Within r2SCAN, AlAu₄Ca (space group Cmcm) is found to have an average QTAIM atomic volume of Ca of 13.0 Å3, an average QTAIM atomic volume of Au of 24.2 Å3 and an average QTAIM atomic volume of Al of 6.9 Å3. Ag2InBi2 (space group P21/m) was studied in r2SCAN+rVV10, where its absorption cross section per unit volume of a small sphere in water from 400 to 700 nm equals 10 μm²/μm³ and its absorption cross section per unit volume of a small sphere in water from 700 to 1350 nm equals 2.4 μm²/μm³. HgKRbO (space group Imm2) was studied in r2SCAN+rVV10 shifted to the HSE06 gap, where its calculated absorption onset energy minus bandgap equals 0.57 eV, its direct absorption onset at α = 10 μm⁻¹ equals 1.76 eV and its theoretical maximum power conversion efficiency of a 0.5 μm thick solar cell from direct absorption equals 16.7 %. Within r2SCAN, GaLi₂ (space group Cmcm) (remark: metallic, and in good metals electrons carry most of the heat) is found to have a K/G of 1.13, a v_l of 5.04 km/s, a speed of sound (transverse waves) of 3.21 km/s, a mean acoustic wave velocity of 3.53 km/s, a Debye temp. of 423 K and a glass limit of κ_lat of 1.0 W m-1 K-1. Within r2SCAN, IrZr₅ (space group C2/m) is found to have a C44 of 47.4 GPa, a C55 of 50.2 GPa, a C66 of 50.5 GPa, a C15 of -6.3 GPa, a C25 of -7.2 GPa and a C35 of 17.3 GPa. Ag₂Mg₁₀Sr (space group Fmmm) was studied in r2SCAN, where its bulk modulus K equals 42 GPa. C₂₀H₂₈MnNa₂O₂₆ (space group C2/m) was studied in r2SCAN+U+rVV10, where its m_e*[100] equals 2.1 m₀ and its b-axis electron effective mass equals 30 m₀. Within r2SCAN, CoCaSi₃ (space group I4mm) is found to have an electric field gradient (EFG) V_zz at calcium nuclei of 1.31 ×10²¹ V/m², an EFG asymmetry (Ca) of 0.00, a magnitude of the Ca quadrupole coupling constant of 1.30 MHz, a highest NQR transition frequency for Ca of 0.278 MHz, an electric field gradient (EFG) V_zz at cobalt nuclei of -1.22 ×10²¹ V/m² and an EFG asymmetry (Co) of 0.00.